Calculated properties

r²SCAN+rVV10 run on monoclinic Y6SbTe3S2 (space group C2/m) finished: band centre from the Fermi level (filled shells, Te 5s) = -12.53 eV, electrons per atom (filled shells, Te 5p) = 4.6, band centre from the Fermi level (filled shells, Te 5p) = -4.14 eV, electrons per atom (filled shells, S 3p) = 4.6, band centre from the Fermi level (filled shells, S 3p) = -5.56 eV
r²SCAN run on Ti2Nb4C3P3 (space group C2/c) finished: band centre from the Fermi level (filled shells, P 3p) = -3.98 eV